Simulation summary

TiAl (space group No. 123), L1₀, compressive loading along [100], remaining stress components relaxed to zero
functional: DFT-r2SCAN
remark: not checked against measurements; run without spin, though a magnetic state lies lower at the highest stress
ideal compressive strength σ$_c$ (first local maximum in true stress): 11.1 GPa
compressive strain (L$_0$ − L)/L$_0$ at the stress peak: 14 %
σ$_{ideal}$/E: 0.084